Calculated properties

gas-phase dissociative ionization e⁻ + ZrCl3(NMe2) → ZrCl3⁺ + NMe2 + 2 e⁻
functional: r²SCAN-D4//ωB97X-D3(BJ)
remark: not checked against measurements
thermochemical threshold Eth(0 K): 11.46 eV